[DFT-PBEsol] AgCu7P8N16 (I-4): energy of formation = -0.2 eV/atom
[DFT-r2SCAN] monoclinic Lu2Fe2Ge2C (C2/m, no. 12): energy of formation = -0.5 eV/atom
[r²SCAN+rVV10] Cd3BeS4 (Pmn21): energy of formation = -0.9 eV/atom
[r²SCAN+rVV10] monoclinic Rb2Gd2Sb2Se9 (C2/m, no. 12): energy of formation = -1.2 eV/atom